amorphous Hf0.5Zr0.5O2 on an amorphous SiO2 substrate, O atom (bonded to 1 Si at 1.64 Å and 2 Hf at 2.15 to 2.27 Å; 2.6 Å from the defect's centre; 0.2 Å into the amorphous SiO2 from the interface) at interstitial H (charge -1; 0.5 Å into the amorphous SiO2 from the interface) in a stack by HSE06 (remark: one small model of the interface; includes a wider rearrangement of the stack) -> ground-state intrinsic atomic orbital (IAO) charge on the oxygen atom -0.87 e
HfO2/SiO2 on Si(001), added O atom (bonded to 2 Si at 1.61 to 1.65 Å with an angle of 137°; 0.8 Å into the Si from the Si/SiO2 interface at the channel's upper face) at interstitial O (charge 0; 0.8 Å into the Si from the Si/SiO2 interface at the channel's upper face) in a stack by HSE06 (remark: one small model of the interface) -> ground-state intrinsic atomic orbital (IAO) charge on the oxygen atom -0.91 e
SiO2 on the polar faces of GaN, O atom (bonded to 1 H at 0.97 Å, 1 Si at 1.69 Å and 1 Ga at 1.95 Å; bonded to the added H; 2.9 Å into the amorphous SiO2 from the interface at the N face (000-1) of GaN) at interstitial H (charge +1; 3.4 Å into the amorphous SiO2 from the interface at the N face (000-1) of GaN) in a stack by HSE06 (remark: one small model of the interface) -> ground-state intrinsic atomic orbital (IAO) charge on the oxygen atom -0.73 e
SiO2 layer on the (001) surface of silicon, O atom (bonded to 2 Si at 1.62 to 1.64 Å with an angle of 167°; 3.8 Å from the defect's centre; 1.1 Å into the amorphous SiO2 from the interface) at a Si dangling bond (backed by three Si, a model of the Pb1 centre) with added Br (charge 0; at the interface) in a stack by HSE06 (remark: one small model of the interface) -> ground-state intrinsic atomic orbital (IAO) charge on the oxygen atom -0.90 e
amorphous HfO2 on an amorphous InGaZnO4 substrate, O atom (bonded to 3 Hf at 2.00 to 2.28 Å; 2.4 Å from the defect's centre; 4.5 Å into the amorphous HfO2 from the interface) at an O vacancy (charge +2; 3.7 Å into the amorphous HfO2 from the interface) in a stack by HSE06 (remark: one small model of the interface; includes a wider rearrangement of the stack) -> ground-state intrinsic atomic orbital (IAO) charge on the oxygen atom -0.79 e
SiO2-covered Si3N4, O atom (bonded to 1 Si at 1.62 Å and 1 As at 1.90 Å with an angle of 119°; bonded to the added As; 0.8 Å into the amorphous Si3N4 from the interface) at a Si dangling bond (backed by two N and one O) with As in place of the Si (charge -2; at the interface) in a stack by HSE06 (remark: one small model of the interface) -> ground-state intrinsic atomic orbital (IAO) charge on the oxygen atom -0.89 e
amorphous Al2O3 on amorphous InGaZn4O7, O atom (bonded to 3 Al at 1.85 to 1.94 Å; 5.0 Å from the defect's centre; 0.6 Å into the amorphous Al2O3 from the interface) at an O vacancy (charge +2; 1.0 Å into the amorphous InGaZn4O7 from the interface) in a stack by HSE06 (remark: one small model of the interface; includes a wider rearrangement of the stack) -> ground-state intrinsic atomic orbital (IAO) charge on the oxygen atom -0.92 e
Al2O3/Al0.25Ga0.75N(0001), O atom (bonded to 2 Al at 1.82 to 1.86 Å and 1 Ga at 2.06 Å; 2.8 Å from the defect's centre; 0.8 Å into the amorphous Al2O3 from the interface at the Ga face (0001) of Al0.25Ga0.75N) at an N vacancy with added F (charge 0; 0.6 Å into the Al0.25Ga0.75N from the interface at the Ga face (0001) of Al0.25Ga0.75N) in a stack by HSE06 (remark: one small model of the interface; the glass has partly ordered) -> ground-state intrinsic atomic orbital (IAO) charge on the oxygen atom -0.85 e
Si2N2O layer on the (001) surface of silicon, O atom (bonded to 2 Si at 1.60 to 1.62 Å with an angle of 116°; 2.6 Å from the defect's centre; 4.1 Å into the amorphous Si2N2O from the other interface) at a Si dangling bond (backed by two N and one O) with added OH (charge 0; 3.9 Å into the amorphous Si2N2O from the interface) in a stack by HSE06 (remark: one small model of the interface) -> ground-state intrinsic atomic orbital (IAO) charge on the oxygen atom -0.89 e
amorphous HfO2 on amorphous In3GaZn2O8, O atom (bonded to 2 Hf at 2.03 to 2.04 Å and 1 Zn at 2.07 Å; 2.4 Å from the defect's centre; 1.5 Å into the amorphous HfO2 from the interface) at an O vacancy with added NH (charge 0; 0.1 Å into the amorphous In3GaZn2O8 from the interface) in a stack by HSE06 (remark: one small model of the interface; a lower structure may be missing) -> ground-state intrinsic atomic orbital (IAO) charge on the oxygen atom -0.90 e
model 4 of a 4H-SiC slab with SiO2-covered polar surfaces, O atom (bonded to 2 Si at 1.64 to 1.66 Å with an angle of 129°; 4.9 Å from the defect's centre; 1.0 Å into the amorphous SiO2 from the interface at the Si face (0001) of 4H-SiC) at a regular C-C bond with added 2 H (charge 0; 0.6 Å into the 4H-SiC from the interface at the Si face (0001) of 4H-SiC) in a stack by HSE06 (remark: one small model of the interface; the named bond stays whole, and another breaks) -> ground-state intrinsic atomic orbital (IAO) charge on the oxygen atom -0.90 e
SiO2 on relaxed Si0.25Ge0.75(001), O atom (bonded to 2 Si at 1.61 to 1.63 Å with an angle of 138°; 3.3 Å from the defect's centre; 1.4 Å into the amorphous SiO2 from the interface) at a Ge dangling bond (backed by two Si and one Ge) (charge 0; spin moment 1 μB; 0.9 Å into the Si0.25Ge0.75 from the interface) in a stack by HSE06 (remark: one small model of the interface; the alloy is an ordered stand-in) -> ground-state intrinsic atomic orbital (IAO) charge on the oxygen atom -0.91 e
amorphous Al2O3 on an amorphous In3GaZn2O8 substrate, O atom (bonded to 1 Ga at 1.84 Å and 2 In at 2.15 to 2.18 Å; 5.1 Å from the defect's centre; 1.3 Å into the amorphous In3GaZn2O8 from the interface) at an O vacancy (charge 0; 1.1 Å into the amorphous In3GaZn2O8 from the interface) in a stack by HSE06 (remark: one small model of the interface; includes a wider rearrangement of the stack; atoms move off their sites) -> ground-state intrinsic atomic orbital (IAO) charge on the oxygen atom -0.82 e
amorphous ZrO2 on an amorphous Al2O3 substrate, O atom (bonded to 3 Zr at 2.02 to 2.25 Å; 4.0 Å from the defect's centre; 4.8 Å into the amorphous ZrO2 from the interface) at interstitial H (charge -1; 2.0 Å into the amorphous ZrO2 from the interface) in a stack by HSE06 (remark: one small model of the interface) -> ground-state intrinsic atomic orbital (IAO) charge on the oxygen atom -0.79 e
1L WSe2 covered by amorphous HfO2, O atom (bonded to 3 Hf at 2.02 to 2.11 Å; 2.7 Å from the defect's centre; 4.5 Å into the amorphous HfO2 from the other interface) at interstitial H (charge +1; 6.7 Å into the amorphous HfO2 from the interface) in a stack by HSE06 on HSE06+D3(BJ) geometries (remark: one small model of the interface; includes a wider rearrangement of the stack) -> ground-state intrinsic atomic orbital (IAO) charge on the oxygen atom -0.77 e